Relaxed structures from a DFT study of Fe on Ir's site at the antiphase boundary on (110) in IrAl (Pm-3m)

They can include metastable forms and reference structures, such as a clean host or a free molecule. Learned potentials proposed many of the starting structures, and made any amorphous part.

A guest at one site (Al66FeIr65, net moment 2.5 μB), relaxed in r2SCAN:
132
Lattice="0 8.4674 0 -8.9811 0 0 -1.4968 0.7234 23.4705" pbc="T T T"
Ir -8.978 1.732 0.928
Ir -5.984 1.732 0.928
Ir -2.99 1.732 0.928
Al -7.481 3.849 0.936
Al -4.488 3.849 0.935
Al -1.493 3.849 0.935
Ir -8.978 5.966 0.929
Ir -5.984 5.966 0.929
Ir -2.99 5.966 0.928
Al -7.481 8.082 0.937
Al -4.487 8.083 0.937
Al -1.494 8.083 0.937
Ir -8.978 3.846 3.037
Ir -5.985 3.846 3.037
Ir -2.991 3.845 3.034
Ir -8.978 8.079 3.039
Ir -5.985 8.079 3.039
Ir -2.991 8.079 3.038
Al -7.481 1.727 3.061
Al -4.488 1.727 3.06
Al -1.494 1.727 3.06
Al -7.481 5.962 3.061
Al -4.487 5.963 3.059
Al -1.494 5.963 3.06
Ir -8.979 1.72 5.147
Ir -5.984 1.72 5.148
Ir -2.991 1.719 5.145
Ir -8.979 5.956 5.149
Ir -5.984 5.956 5.149
Ir -2.991 5.956 5.145
Al -7.481 3.836 5.18
Al -4.482 3.837 5.176
Al -1.5 3.837 5.176
Al -7.482 8.073 5.188
Al -4.489 8.071 5.187
Al -1.492 8.071 5.187
Ir -8.988 3.814 7.238
Ir -5.976 3.815 7.238
Ir -2.991 3.819 7.243
Ir -2.991 8.054 7.249
Al -7.481 1.706 7.329
Al -4.487 1.707 7.326
Al -1.494 1.707 7.327
Al -7.482 5.945 7.319
Al -4.486 5.943 7.323
Al -1.496 5.942 7.322
Ir -8.977 8.064 7.264
Ir -5.986 8.064 7.263
Ir -8.964 1.633 9.421
Ir -5.998 1.631 9.419
Ir -2.991 1.591 9.367
Al -7.481 3.78 9.357
Ir -8.977 5.827 9.368
Ir -5.987 5.827 9.367
Ir -2.991 5.819 9.369
Al -4.483 3.749 9.461
Al -1.5 3.749 9.461
Al -7.482 7.996 9.467
Al -4.485 7.982 9.452
Al -1.497 7.982 9.452
Fe -7.48 2.489 11.587
Al -9.016 0.42 11.68
Al -5.944 0.42 11.679
Al -2.989 0.448 11.655
Ir -4.51 2.601 11.746
Ir -1.468 2.601 11.747
Al -8.966 4.658 11.653
Al -5.993 4.658 11.653
Al -2.989 4.668 11.657
Ir -7.478 6.834 11.741
Ir -4.482 6.826 11.741
Ir -1.496 6.826 11.742
Al -8.968 2.485 13.768
Al -5.991 2.485 13.768
Al -2.989 2.483 13.785
Ir -7.479 4.577 13.818
Al -8.974 6.716 13.784
Al -5.985 6.716 13.784
Al -2.989 6.713 13.788
Ir -7.479 8.87 13.831
Ir -4.487 4.601 13.854
Ir -1.491 4.601 13.855
Ir -4.481 8.837 13.863
Ir -1.497 8.837 13.864
Ir -7.48 2.47 15.95
Al -8.973 4.588 15.913
Al -5.987 4.588 15.913
Al -2.989 4.588 15.918
Ir -7.48 6.707 15.95
Al -8.975 8.823 15.917
Al -5.984 8.823 15.917
Al -2.989 8.822 15.928
Ir -4.487 2.471 15.957
Ir -1.491 2.471 15.957
Ir -4.488 6.703 15.956
Ir -1.49 6.703 15.956
Al -8.977 2.465 18.041
Al -5.983 2.465 18.041
Al -2.99 2.465 18.042
Al -8.977 6.698 18.042
Al -5.983 6.698 18.042
Al -2.99 6.697 18.043
Ir -7.48 4.579 18.06
Ir -4.487 4.58 18.064
Ir -1.492 4.58 18.064
Ir -7.48 8.817 18.065
Ir -4.487 8.813 18.066
Ir -1.492 8.813 18.066
Ir -7.48 2.461 20.175
Ir -4.487 2.46 20.174
Ir -1.493 2.46 20.174
Al -8.978 4.577 20.164
Al -5.983 4.577 20.164
Al -2.99 4.577 20.164
Ir -7.48 6.693 20.172
Ir -4.487 6.693 20.174
Ir -1.493 6.693 20.174
Al -8.977 8.811 20.166
Al -5.984 8.811 20.166
Al -2.99 8.811 20.166
Al -8.978 2.458 22.286
Al -5.984 2.458 22.286
Al -2.99 2.458 22.286
Ir -7.481 4.576 22.286
Ir -4.487 4.575 22.286
Ir -1.493 4.575 22.286
Al -8.978 6.692 22.286
Al -5.984 6.692 22.286
Al -2.99 6.692 22.286
Ir -7.481 8.808 22.286
Ir -4.487 8.808 22.287
Ir -1.493 8.808 22.287

A guest at one site (Al66FeIr65, net moment 0.1 μB), relaxed in r2SCAN:
132
Lattice="0 8.4674 0 -8.9811 0 0 -1.4968 0.7234 23.4705" pbc="T T T"
Ir -8.978 1.733 0.925
Ir -5.984 1.733 0.925
Ir -2.99 1.733 0.925
Al -7.481 3.849 0.934
Al -4.487 3.849 0.934
Al -1.494 3.849 0.934
Ir -8.978 5.967 0.925
Ir -5.984 5.967 0.925
Ir -2.99 5.967 0.925
Al -7.481 8.083 0.933
Al -4.487 8.083 0.933
Al -1.494 8.083 0.933
Ir -8.978 3.847 3.034
Ir -5.984 3.847 3.034
Ir -2.991 3.847 3.034
Ir -8.978 8.081 3.034
Ir -5.984 8.081 3.034
Ir -2.991 8.081 3.035
Al -7.481 1.729 3.058
Al -4.487 1.729 3.059
Al -1.494 1.729 3.059
Al -7.481 5.963 3.058
Al -4.488 5.963 3.058
Al -1.494 5.963 3.058
Ir -8.978 1.723 5.144
Ir -5.985 1.722 5.144
Ir -2.991 1.722 5.145
Ir -8.978 5.956 5.143
Ir -5.985 5.957 5.143
Ir -2.991 5.956 5.144
Al -7.481 3.838 5.183
Al -4.488 3.838 5.183
Al -1.494 3.838 5.183
Al -7.481 8.072 5.185
Al -4.488 8.072 5.185
Al -1.494 8.072 5.185
Ir -8.979 3.821 7.246
Ir -5.985 3.821 7.246
Ir -2.991 3.82 7.247
Ir -8.979 8.055 7.248
Ir -5.985 8.055 7.248
Al -7.481 1.708 7.326
Al -4.49 1.708 7.325
Al -1.492 1.708 7.325
Al -7.481 5.943 7.322
Al -4.486 5.943 7.32
Al -1.496 5.943 7.32
Ir -2.991 8.055 7.25
Ir -8.976 1.585 9.377
Ir -5.987 1.584 9.377
Ir -2.991 1.585 9.374
Ir -8.985 5.821 9.368
Ir -5.979 5.821 9.368
Ir -2.991 5.821 9.37
Al -7.482 3.748 9.451
Al -4.488 3.741 9.456
Al -1.495 3.741 9.457
Al -7.482 7.975 9.461
Al -4.494 7.981 9.465
Al -1.489 7.981 9.465
Al -2.989 0.447 11.665
Al -8.938 0.451 11.706
Al -6.02 0.45 11.706
Ir -7.48 2.597 11.739
Ir -4.489 2.603 11.74
Ir -1.489 2.603 11.74
Al -8.978 4.681 11.661
Al -5.981 4.681 11.662
Al -2.989 4.683 11.664
Ir -7.48 6.833 11.742
Ir -4.494 6.837 11.74
Ir -1.484 6.837 11.74
Al -8.943 2.436 13.791
Al -6.016 2.436 13.79
Al -2.989 2.487 13.786
Al -2.989 6.71 13.786
Al -8.945 6.759 13.791
Al -6.015 6.759 13.79
Ir -7.48 4.603 13.855
Ir -4.497 4.603 13.856
Ir -1.481 4.603 13.856
Fe -7.479 8.828 13.858
Ir -4.491 8.836 13.854
Ir -1.487 8.836 13.855
Al -8.974 4.587 15.916
Al -5.985 4.587 15.916
Al -2.989 4.586 15.911
Al -8.94 8.821 15.866
Al -6.02 8.821 15.866
Al -2.989 8.82 15.914
Ir -7.48 2.465 15.953
Ir -4.487 2.467 15.955
Ir -1.491 2.467 15.955
Ir -7.48 6.705 15.953
Ir -4.487 6.702 15.956
Ir -1.491 6.702 15.956
Al -8.976 2.46 18.036
Al -5.984 2.46 18.036
Al -2.989 2.459 18.034
Al -8.976 6.697 18.036
Al -5.984 6.697 18.036
Al -2.99 6.698 18.034
Ir -7.48 4.579 18.069
Ir -4.485 4.577 18.064
Ir -1.494 4.577 18.064
Ir -7.48 8.811 18.062
Ir -4.491 8.811 18.055
Ir -1.488 8.811 18.055
Ir -7.48 2.458 20.174
Ir -4.487 2.458 20.171
Ir -1.493 2.458 20.171
Al -8.977 4.576 20.161
Al -5.983 4.576 20.161
Al -2.99 4.575 20.16
Ir -7.48 6.693 20.175
Ir -4.486 6.692 20.171
Ir -1.493 6.692 20.171
Al -8.977 8.809 20.157
Al -5.984 8.809 20.157
Al -2.99 8.809 20.151
Al -8.978 2.457 22.282
Al -5.983 2.457 22.282
Al -2.99 2.457 22.281
Ir -7.481 4.574 22.285
Ir -4.487 4.574 22.284
Ir -1.493 4.574 22.284
Al -8.978 6.692 22.282
Al -5.983 6.692 22.282
Al -2.99 6.692 22.281
Ir -7.481 8.808 22.283
Ir -4.486 8.808 22.282
Ir -1.494 8.808 22.282

A guest at one site (Al66FeIr65), relaxed in r2SCAN:
132
Lattice="0 8.4674 0 -8.9811 0 0 -1.4968 0.7234 23.4705" pbc="T T T"
Ir -8.978 1.733 0.921
Ir -5.984 1.733 0.923
Ir -2.99 1.733 0.921
Al -7.481 3.848 0.931
Al -4.487 3.849 0.931
Al -1.494 3.848 0.93
Ir -8.978 5.966 0.923
Ir -5.984 5.966 0.925
Ir -2.99 5.966 0.923
Al -7.481 8.083 0.931
Al -4.487 8.083 0.931
Al -1.494 8.083 0.93
Ir -8.978 3.846 3.032
Ir -5.984 3.846 3.032
Ir -2.991 3.846 3.032
Ir -8.978 8.08 3.032
Ir -5.984 8.08 3.032
Ir -2.991 8.08 3.032
Al -7.482 1.728 3.055
Al -4.487 1.728 3.055
Al -1.494 1.728 3.055
Al -7.481 5.962 3.056
Al -4.487 5.962 3.056
Al -1.494 5.962 3.056
Ir -8.979 1.72 5.142
Ir -5.985 1.721 5.141
Ir -2.991 1.72 5.142
Ir -8.978 5.954 5.142
Ir -5.985 5.954 5.142
Ir -2.991 5.954 5.142
Al -7.481 3.836 5.182
Al -4.488 3.836 5.182
Al -1.494 3.836 5.182
Al -7.481 8.07 5.181
Al -4.488 8.07 5.181
Al -1.494 8.07 5.181
Ir -8.979 3.818 7.245
Ir -5.985 3.818 7.245
Ir -2.991 3.818 7.246
Ir -8.979 8.052 7.245
Ir -5.984 8.053 7.245
Ir -2.991 8.052 7.246
Al -7.481 1.707 7.32
Al -4.488 1.706 7.321
Al -1.494 1.706 7.321
Al -7.481 5.94 7.32
Al -4.487 5.939 7.32
Al -1.495 5.939 7.32
Ir -8.978 1.586 9.37
Ir -5.986 1.586 9.37
Ir -2.991 1.587 9.371
Ir -8.981 5.818 9.368
Ir -5.982 5.818 9.368
Ir -2.991 5.815 9.371
Al -7.482 3.742 9.457
Al -4.489 3.738 9.462
Al -1.494 3.738 9.462
Al -7.482 7.974 9.454
Al -4.488 7.976 9.455
Al -1.495 7.976 9.456
Al -8.974 0.448 11.663
Al -5.985 0.448 11.663
Al -2.989 0.453 11.666
Ir -7.479 2.603 11.743
Al -8.976 4.682 11.663
Al -5.983 4.682 11.663
Al -2.989 4.676 11.668
Ir -7.48 6.831 11.736
Ir -4.485 6.837 11.739
Ir -1.493 6.837 11.739
Ir -4.498 2.6 11.756
Ir -1.481 2.601 11.755
Al -8.944 2.483 13.839
Al -6.016 2.483 13.839
Al -2.989 2.485 13.795
Al -8.975 6.718 13.792
Al -5.984 6.718 13.792
Al -2.989 6.718 13.795
Ir -7.48 4.603 13.86
Ir -4.488 4.607 13.862
Ir -1.49 4.607 13.862
Ir -7.48 8.841 13.859
Ir -4.488 8.838 13.861
Ir -1.49 8.838 13.861
Al -8.942 4.542 15.923
Al -6.018 4.541 15.923
Al -2.989 4.595 15.922
Al -2.989 8.817 15.923
Al -8.941 8.87 15.922
Al -6.018 8.87 15.922
Fe -7.48 2.47 15.962
Ir -4.491 2.47 15.958
Ir -1.487 2.471 15.958
Ir -7.48 6.704 15.956
Ir -4.498 6.705 15.958
Ir -1.481 6.705 15.958
Al -8.94 2.464 17.989
Al -6.02 2.464 17.989
Al -2.989 2.463 18.036
Al -8.974 6.697 18.037
Al -5.986 6.697 18.038
Al -2.989 6.697 18.033
Ir -7.48 4.577 18.064
Ir -4.488 4.579 18.064
Ir -1.491 4.579 18.064
Ir -7.48 8.816 18.063
Ir -4.488 8.812 18.065
Ir -1.491 8.812 18.065
Ir -7.48 2.459 20.172
Ir -4.492 2.459 20.163
Ir -1.488 2.459 20.163
Al -8.976 4.575 20.157
Al -5.984 4.575 20.157
Al -2.99 4.574 20.155
Ir -7.48 6.694 20.177
Ir -4.486 6.692 20.173
Ir -1.494 6.692 20.173
Al -8.976 8.812 20.157
Al -5.984 8.812 20.157
Al -2.99 8.813 20.155
Al -8.977 2.458 22.276
Al -5.984 2.458 22.276
Al -2.99 2.458 22.27
Ir -7.481 4.574 22.284
Ir -4.487 4.574 22.282
Ir -1.493 4.574 22.282
Al -8.978 6.691 22.28
Al -5.984 6.691 22.28
Al -2.99 6.691 22.279
Ir -7.481 8.808 22.285
Ir -4.487 8.809 22.282
Ir -1.494 8.808 22.282

A guest at one site (Al66FeIr65, net moment 0.2 μB), relaxed in r2SCAN:
132
Lattice="0 8.4674 0 -8.9811 0 0 -1.4968 0.7234 23.4705" pbc="T T T"
Ir -8.976 1.733 0.922
Ir -5.984 1.73 0.924
Ir -2.992 1.732 0.922
Al -7.479 3.848 0.929
Al -4.49 3.848 0.929
Al -1.494 3.848 0.924
Ir -8.976 5.964 0.922
Ir -5.984 5.966 0.924
Ir -2.992 5.964 0.922
Al -7.445 8.082 0.88
Al -4.523 8.082 0.88
Al -1.494 8.082 0.926
Al -7.48 1.725 3.048
Al -4.489 1.725 3.048
Al -1.494 1.723 3.045
Ir -8.979 3.844 3.03
Ir -5.984 3.844 3.036
Ir -2.989 3.844 3.03
Al -7.48 5.961 3.048
Al -4.489 5.961 3.048
Al -1.494 5.964 3.045
Ir -8.972 8.078 3.019
Ir -5.984 8.078 3.028
Ir -2.997 8.078 3.019
Ir -8.979 1.718 5.136
Ir -5.985 1.718 5.14
Ir -2.991 1.718 5.136
Ir -8.979 5.953 5.136
Ir -5.985 5.953 5.14
Ir -2.991 5.953 5.136
Al -7.481 3.835 5.174
Al -4.488 3.835 5.174
Al -1.494 3.834 5.173
Al -7.481 8.068 5.169
Al -4.488 8.068 5.169
Al -1.494 8.068 5.163
Ir -8.979 3.817 7.24
Ir -5.985 3.817 7.241
Ir -2.991 3.817 7.24
Ir -8.979 8.051 7.237
Ir -5.985 8.051 7.239
Ir -2.99 8.051 7.237
Al -7.481 1.704 7.312
Al -4.487 1.704 7.312
Al -1.494 1.704 7.311
Al -7.482 5.939 7.311
Al -4.487 5.939 7.311
Al -1.494 5.939 7.311
Ir -8.979 1.586 9.363
Ir -5.985 1.586 9.364
Ir -2.991 1.586 9.363
Al -7.482 3.741 9.447
Al -4.488 3.741 9.447
Al -1.494 3.741 9.446
Ir -8.979 5.82 9.363
Ir -5.985 5.82 9.363
Ir -2.991 5.82 9.363
Al -7.482 7.975 9.446
Al -4.488 7.975 9.446
Al -1.494 7.975 9.446
Al -8.977 0.449 11.656
Al -5.982 0.449 11.656
Al -2.989 0.449 11.656
Ir -7.479 2.604 11.739
Ir -4.486 2.605 11.739
Ir -1.492 2.605 11.739
Al -8.976 4.683 11.655
Al -5.983 4.683 11.655
Al -2.989 4.683 11.655
Ir -7.48 6.838 11.738
Ir -4.486 6.838 11.739
Ir -1.492 6.839 11.739
Al -8.977 2.485 13.79
Al -5.983 2.485 13.79
Al -2.989 2.485 13.791
Al -8.977 6.72 13.79
Al -5.983 6.72 13.79
Al -2.989 6.721 13.791
Ir -7.48 4.607 13.861
Ir -4.486 4.607 13.862
Ir -1.492 4.607 13.862
Ir -7.48 8.841 13.862
Ir -4.485 8.841 13.864
Ir -1.493 8.841 13.864
Al -8.977 4.59 15.928
Al -5.983 4.59 15.928
Al -2.989 4.59 15.929
Al -8.977 8.823 15.932
Al -5.983 8.823 15.932
Al -2.989 8.823 15.939
Ir -7.48 2.471 15.962
Ir -4.486 2.471 15.965
Ir -1.493 2.471 15.965
Ir -7.48 6.706 15.962
Ir -4.486 6.706 15.965
Ir -1.493 6.706 15.965
Al -8.976 2.463 18.054
Al -5.984 2.463 18.054
Al -2.99 2.461 18.057
Ir -7.48 4.58 18.066
Ir -4.485 4.58 18.071
Ir -1.494 4.58 18.071
Al -8.976 6.699 18.054
Al -5.984 6.699 18.054
Al -2.99 6.701 18.057
Ir -7.48 8.814 18.073
Ir -4.493 8.813 18.083
Ir -1.487 8.814 18.083
Ir -7.48 2.458 20.178
Ir -4.489 2.46 20.179
Ir -1.491 2.46 20.179
Al -8.975 4.577 20.173
Al -5.986 4.577 20.173
Al -2.99 4.576 20.178
Ir -7.48 6.694 20.178
Ir -4.488 6.692 20.179
Ir -1.491 6.692 20.179
Al -8.941 8.81 20.222
Al -6.019 8.81 20.222
Al -2.99 8.81 20.176
Al -8.941 2.409 22.286
Al -6.02 2.409 22.286
Al -2.99 2.463 22.286
Ir -7.481 4.574 22.286
Ir -4.498 4.574 22.286
Ir -1.482 4.574 22.286
Al -8.941 6.739 22.286
Al -6.02 6.739 22.286
Al -2.99 6.685 22.286
Fe -7.481 8.808 22.286
Ir -4.491 8.808 22.286
Ir -1.489 8.808 22.286
